Computed values

We ran r2SCAN, Reuss's bound at 300 K on orthorhombic Cu3Ge and found that its Reuss bulk modulus K_R at 300 K (r2SCAN) is 131.7 GPa.